Computed values

ordered Al0.5Ga0.5Te, ultrathin sheet
functional: LDA
E_vac − E_VBM: 5.19 eV

ordered In0.75Al0.25As (space group Cm), (010) surface, d_slab = 6.3 Å
functional: revTPSS
E_vac − E_VBM: 5.03 eV

CdI2-type magnesium iodide (space group P-3m1), ultrathin sheet, 2L
functional: HSE06@PBE
E_vac − E_VBM: 6.98 eV

ordered Hf0.5Ti0.5O2 (space group P2_1/c), (001) surface, d_slab = 10.4 Å
functional: PBE
E_vac − E_VBM: 6.55 eV